DFT results

G₀W₀@r2SCAN + r2SCAN relaxation energies predicts that the point defect P_Si in alpha-quartz silicon(IV) oxide (P3₂21) (remark: the host's gap may be too narrow; not converged with the cell's size; not checked against measurements) has a transition level ε(+1/-1) measured from the VBM of 7.12 eV.
r2SCAN+rVV10 gives h-BN (monolayer, free-standing), defect: Ga_N (remark: such values missed their lab check) a transition level ε(+1/0) measured from the VBM of 1.08 eV, an absolute (+1/0) transition level (vacuum level = 0) of -4.97 eV, an acceptor ionization energy (0/-1) of 3.90 eV and an absolute (0/-1) transition level (vacuum level = 0) of -2.14 eV.
DD-r2SCAN gives the point defect Irᵢ in 4H-carborundum (most stable configuration of each charge state) (remark: not checked against measurements) a transition level ε(+1/0) measured from the VBM of 1.90 eV, a pressure coefficient of the (+1/0) transition level relative to the valence band maximum of 2 meV/GPa and a d[EC − ε(+1/0)]/dP of 1 meV/GPa.
r²SCAN predicts that Cu on Si's site in diamond cubic Si (Fd-3m) (net spin 0 μB at charge -1 and 1 μB at charge -2) (remark: the spin is unsure; this method missed its lab check) has a transition level ε(-1/-2) measured from the VBM of 0.75 eV and a transition level ε(-1/-2) measured down from the CBM of 0.02 eV. In experiments on Si (Fd-3m), the defect level below the conduction band is 0.167 eV (for Cu, substitutional, double acceptor, -/2- transition, thermal activation energy, DLTS) and the defect level below the conduction band is 0.16 eV (for Cu, double acceptor, substitutional).
HSE06 on r2SCAN geometries gives interstitial Ca in amorphous SiO₂ (ground-state site in each structural model, averaged over models) (remark: not checked against measurements; a learned potential made the glass) a transition level ε(+2/0) measured from the VBM of 4.74 eV.
HSE gives Hf_Se in free-standing monolayer 1T-HfSe₂ (remark: such values missed their lab check) a transition level ε(+2/+1) measured from the VBM of 0.66 eV, a transition level ε(+2/+1) measured down from the CBM of 0.71 eV, an absolute (+2/+1) transition level (vacuum level = 0) of -5.48 eV, a transition level ε(-1/-2) measured from the VBM of 1.75 eV, a transition level ε(-1/-2) measured down from the CBM of -0.38 eV and an absolute (-1/-2) transition level (vacuum level = 0) of -4.39 eV.
DD-r2SCAN predicts that the point defect Wᵢ in wurtzite gallium mononitride (P6₃mc) (M_tot = 2 μ_B at q = +2, M_tot = 1 μ_B at q = +1, metastable state at q = +2) has a transition level ε(+2/+1) measured from the VBM of 2.47 eV and a transition level ε(+2/+1) measured down from the CBM of 1.22 eV.
HSE06 + a hydrogenic model with r2SCAN's band mass predicts that the point defect Liᵢ in zinc-blende indium monophosphide (remark: a lower state may be missing; this method missed its lab check) has a transition level ε(+1/0) measured from the VBM of 1.42 eV and a donor ionization energy (+1/0) of 0.00 eV.
r2SCAN with HSE06 band edges + a polaron self-interaction correction gives B on O's site in wurtzite BeO (P63mc) (remark: an unsure finite-size correction; may be too deep; a charge may not be stable; the host's gap may be too narrow) a transition level ε(-2/-3) measured from the VBM of 7.59 eV and a transition level ε(-2/-3) measured down from the CBM of 1.98 eV.
DD-RSH-CAM predicts that the point defect H_O in trigonal yttrium oxide fluoride (remark: the carriers may be the host's own; the host's gap may be too wide; this method missed its lab check) has a transition level ε(+1/-1) measured from the VBM of 6.90 eV and a transition level ε(+1/-1) measured down from the CBM of 1.62 eV.
HSE predicts that the point defect Nᵢ in rhombohedral indium(II) selenide (remark: a lower state may be missing; this method missed its lab check) has an acceptor ionization energy (0/-1) of 0.34 eV and a transition level ε(0/-1) measured down from the CBM of 0.82 eV.
HSE predicts that an adatom of S on free-standing monolayer WS2 (2H) under 2% biaxial compression (remark: such values missed their lab check) has an acceptor ionization energy (0/-1) of 2.67 eV, a transition level ε(0/-1) measured down from the CBM of -0.12 eV and an absolute (0/-1) transition level (vacuum level = 0) of -3.36 eV.
HSE gives W on Ge's site in GeSi3 (P-4m2) (an ordered alloy) (remark: spin-orbit coupling matters here, and is left out; less sure for a partly filled d or f shell; a charge may not be stable; this method missed its lab check) an acceptor ionization energy (0/-1) of 0.90 eV and a transition level ε(0/-1) measured down from the CBM of 0.02 eV.
HSE predicts that the point defect Cuᵢ in orthorhombic germanium(II) selenide (remark: a lower state may be missing; less sure for a partly filled d or f shell; this method missed its lab check) has a transition level ε(+1/-1) measured from the VBM of 1.04 eV and a transition level ε(+1/-1) measured down from the CBM of 0.33 eV.
r2SCAN+rVV10 on r2SCAN geometries gives an extra Ru atom in hydrogenated amorphous silicon carbide (SiC:H) with 42% H (mean over cells' lowest sites) (remark: not checked against measurements; the glass is a bond-switching model; inside a band) a transition level ε(+2/+1) measured from the VBM of -0.12 eV.
r2SCAN+rVV10+SOC gives Ru_Pd point defect in a free-standing Cairo-pentagonal PdSe₂ monolayer (remark: such values missed their lab check) a transition level ε(+1/0) measured from the VBM of -0.30 eV, a donor ionization energy (+1/0) of 1.90 eV, an absolute (+1/0) transition level (vacuum level = 0) of -5.90 eV, an acceptor ionization energy (0/-1) of 1.17 eV, a transition level ε(0/-1) measured down from the CBM of 0.44 eV and an absolute (0/-1) transition level (vacuum level = 0) of -4.44 eV.
r2SCAN+rVV10 on r2SCAN geometries predicts that an extra Ge atom in amorphous Si3N4 (mean over cells' lowest sites) (remark: not checked against measurements; a learned potential made the glass; the guest binds to a flaw of the glass in some cells; a charge between them is left out, as it didn't stay on the guest; inside a band) has a transition level ε(+4/+2) measured from the VBM of -0.34 eV.
G₀W₀@r2SCAN + r2SCAN relaxation energies gives the point defect Ta_B in c-boron monoarsenide (remark: spin-orbit coupling matters here, and is left out; less sure for a partly filled d or f shell; a charge may not be stable; not converged with the cell's size; not checked against measurements) a transition level ε(+2/+1) measured from the VBM of 0.16 eV and a transition level ε(-1/-2) measured from the VBM of 2.10 eV.
HSE predicts that the point defect Crᵢ in α-aluminium trifluoride (remark: a lower state may be missing; less sure for a partly filled d or f shell; a charge may not be stable; the host's gap may be too narrow; the guest may have taken a host atom's site; this method missed its lab check) has a transition level ε(-1/-2) measured from the VBM of 10.48 eV and a transition level ε(-1/-2) measured down from the CBM of 0.05 eV.
r2SCAN with HSE06 band edges predicts that Sb on Sc's site in ScAl7N8 (Cm) (an ordered alloy) (remark: the host's gap may be too narrow) has an acceptor ionization energy (0/-1) of 4.87 eV and a transition level ε(0/-1) measured down from the CBM of 0.48 eV.
r2SCAN with HSE06 band edges predicts that the point defect Coᵢ in alpha-germanium (remark: an unsure finite-size correction; a lower state may be missing; spin-orbit coupling matters here, and is left out; less sure for a partly filled d or f shell; this method missed its lab check) has a transition level ε(+1/0) measured from the VBM of 0.54 eV and a donor ionization energy (+1/0) of 0.22 eV.
r2SCAN with HSE06 band edges predicts that the point defect Na_Si in zinc-blende Ge₀.₅Si₀.₅ (F4̄3m) has a transition level ε(0/-2) measured from the VBM of 0.79 eV and a transition level ε(0/-2) measured down from the CBM of 0.30 eV.
HSE gives Hf_S in free-standing monolayer 1T-HfS₂ (remark: such values missed their lab check) a transition level ε(+2/+1) measured from the VBM of 1.24 eV, a transition level ε(+2/+1) measured down from the CBM of 0.94 eV, an absolute (+2/+1) transition level (vacuum level = 0) of -5.81 eV, a transition level ε(+1/0) measured from the VBM of 1.65 eV, a donor ionization energy (+1/0) of 0.53 eV and an absolute (+1/0) transition level (vacuum level = 0) of -5.40 eV.
HSE predicts that substitutional defect Re_W in an unsupported 2H-WTe₂ sheet one monolayer thick (remark: such values missed their lab check) has a transition level ε(+1/0) measured from the VBM of 0.76 eV, a donor ionization energy (+1/0) of 0.77 eV, an absolute (+1/0) transition level (vacuum level = 0) of -4.24 eV, an acceptor ionization energy (0/-1) of 1.36 eV, a transition level ε(0/-1) measured down from the CBM of 0.16 eV and an absolute (0/-1) transition level (vacuum level = 0) of -3.63 eV.